Computed values

GGA-PBEsol predicts that the (001) surface of monoclinic beryllium diphosphide (P2₁/c, #14) (6.9 Å film) has an electron affinity (EA) of 3.95 eV.
HSE06 hybrid DFT predicts that a neutral bismuth vacancy in tetragonal PtPd₉Bi₂ (P4/mmm, #123) (24-atom cell) has a density of electronic states g(E) within roughly 0.4 eV on either side of the Fermi level of 0.830 states/eV per atom.
GGA-PBEsol gives the (11-20) surface of InAlAs2 (P3m1) (12.4 Å film) a calculated direct gap Eg,dir of 1.149 eV.
HSE06 hybrid DFT gives La substituting for Ba in Ba2PbB6O12 (R-3) (1 in 4) (remark: doubtful: it includes the strain energy of another functional's geometry) a substitution energy E_sub of 0.69 eV.
r2SCAN meta-GGA predicts that monoclinic Sc₄In₂Al₂ON₇ (Cm, #8) (close pair) (remark: doubtful) has a pair association energy (negative favors association) of 0.367 eV.
SevenNet-0 (machine-learned potential) gives the (001) surface of cubic NiSbTe (P2₁3, #198) (12.5 Å film) a surface energy γ of 0.31 J/m².
HSE06 hybrid DFT gives the (010) surface of orthorhombic Nb₃Mo₂Ru (Cmmm, #65) (6.7 Å film) a calculated band gap of 0.00 eV.
r²SCAN+rVV10 gives the (110) surface of tetragonal calcium molybdenum oxide (I4₁/amd, #141) (5.2 Å film) an electron affinity (EA) of 3.51 eV.
HSE06 hybrid DFT gives a neutral lanthanum vacancy (site 2 of 3) in trigonal La₇YCo₃ (P3, #143) (33-atom cell) a density of electronic states g(E) within roughly 0.4 eV on either side of the Fermi level of 0.855 states/eV per atom.
HSE06 hybrid DFT gives AgPd5InSb (I4mm) an E_f of -0.47 eV/atom.
HSE06 hybrid DFT predicts that a (001) film of LaIrGe (about 10 Å thick (on the ordered crystal's own axes), with Y for the outermost La) (remark: doubtful: this k-mesh is coarse for a metal) has an E_vac − EF of 3.89 eV.
r2SCAN meta-GGA gives the (110) surface of B2 RhGa (10.6 Å film) a surface energy γ of 1.32 J/m².
vdW-DF-cx gives phosphorus-site antimony in monoclinic iron(II) pyrophosphate (C2/m, #12) (1 in 6) (remark: doubtful: the cells may differ in a second way, such as a distortion that only some of them made, so their differences needn't come from the stated change) a calculated largest gap near EF of 0.280 eV and a calculated energy gap between occupied and unoccupied states of 0.100 eV.
SevenNet-0 (machine-learned potential) gives orthorhombic Ti₃PdAl₂ (Cmmm, #65) a mean atomic volume of 16.0 Å3/atom.
HSE12 predicts that aluminum-site germanium (site 2 of 2) in monoclinic Al₂B₃As₃Sb₂ (C2, #5) (1 in 10) has a density of electronic states g(E) within roughly 0.4 eV on either side of the Fermi level of 0.166 states/eV per atom.
HSE06 hybrid DFT predicts that nitrogen-site selenium (next to 1 Al, 2 Ga and 1 Sc) in orthorhombic ScGa₂AlN₄ (Amm2, #38) (1 in 16) has a substitution energy E_sub of 3.21 eV.